Computed values

Formula & Space group & System & Method & Remark & Result \\
\hline
Al₃AsSb₂ & Imm2 & - & DFT-PBE & - & direction-averaged hole mass m_h (harmonic mean) 0.180 m0; Voigt–Reuss–Hill shear modulus 31.80 GPa; E_VRH 79.83 GPa \\
Mg₂TiGeO₆ & R3 & at 20 gigapascals & GLLB-SC & doubtful & direction-averaged hole mass m_h (harmonic mean) 1.549 m0 \\
Li₃AlAs₂Mo₂O₁₄ & P1̄ & - & DFT-r2SCAN & doubtful & direction-averaged hole mass m_h (harmonic mean) 2.828 m0 \\
Ca2TiSnO6 & P4/mmm & - & DFT (LDA) & doubtful & direction-averaged hole mass m_h (harmonic mean) 1.129 m0 \\